Calculated properties

Cd2Ga8P8SeS [Pm]; HSE12s (remark: doubtful: it includes the strain energy of another functional's geometry); formation energy referenced to the R3m phases of CdGa4P4S and CdGa4P4Se: 0.286 meV per atom
GaPbIO6 [P312], (11-20) surface, 7.8 Å film; r²SCAN; surface energy per unit area: 1.09 J/m²
Co-Ni-Cu compound CoNiCu [P4mm], (110) slab, 3.5 Å slab; HISS; calculated band-gap energy: 0.00 eV
AgAlSSe [I212121], Ge substituting for Al, 1 in 8; vdW-DF-cx; calculated largest energy gap near the Fermi level: 0.836 eV; calculated occupied-unoccupied gap: 0.000 eV
La-Y-Ag-Cu compound LaYAgCu [F-43m], (110) slab, 7.6 Å slab; PBEsol; density of states within about 0.2 eV of the Fermi energy: 1.105 states/eV per atom
K-Ga compound KGa [Pnma]; PBEsol; formation energy: -0.03 eV atom⁻¹
Sc3TiNi4 [Fmmm]; PET-OMat-S (machine-learned potential); atomic volume: 15.3 Å3/atom
SrNi2TeO6 [R3]; PBEsol; largest local magnetic moment (spin contribution): 1.312 μB
calcium tungsten boride CaW2B6 [Immm], neutral interstitial N atom (N_i), 27 atoms per supercell, pure elements as reference; r2SCAN+rVV10 (remark: doubtful: it includes the strain energy of another functional's geometry); formation enthalpy: 1.06 eV
Ba4Au3 [R-3m], (0001) surface, 9.1 Å film; PBEsol; density of states within about 0.2 eV of the Fermi energy: 1.060 states/eV per atom
Hf-W-Al compound Hf3WAl8 [Cm], neutral antisite Hf on the Al sublattice (Hf_Al) (site 1 of 4), 36-atom supercell; r²SCAN; average outward displacement of the defect's nearest neighbors: 0.052 Å; maximum host-atom displacement: 0.071 Å
MgCd5S2Te4 [P3m1], P substituting for Te (site 3 of 4), 1 in 12; HSE06; calculated occupied-unoccupied gap: 0.000 eV
magnesium nickel oxide MgNi2O4 [C2/m], neutral Ni monovacancy (V_Ni) (site 2 of 3), 28 atoms per supercell, pure elements as reference; PBEsol (remark: doubtful); formation enthalpy: 2.57 eV
BiAsSe3, atomically thin sheet; WC; conduction band minimum below the vacuum level: 4.85 eV
D024 TiPt3 [P63/mmc], (0001) surface, 4.5 Å film; r²SCAN; density of states within about 0.2 eV of the Fermi energy: 1.106 states/eV per atom
radium molybdenum fluoride RaMoF6 [R-3m], S-for-F substitution (S_F), site fraction 1/18; r²SCAN (remark: doubtful: the cells may differ in a second way, such as a distortion that only some of them made, so their differences needn't come from the stated change); lattice parameter a: 7.873 Å; cell parameter along the c axis: 7.578 Å; mean distance between the dopant and the closest atom: 2.110 Å; relative variation of the volume per atom: 4.843 %